Computed values

Compound, System, Theory, Remark, Enthalpy relative to AbA BcB stacking [meV per unit cell], Perpendicular distance between facing atomic planes of neighbouring layers [angstrom]
a bilayer of WSSe (S-W-Se from the bottom) on WSSe (Se-W-S from the bottom) midway between AbA BcB and AbA CaC stacking, "under a vertical pressure of 4 GPa, sites lettered from the bottom, anions in capitals", r²SCAN+rVV10, not checked against measurements, 37.09, 2.854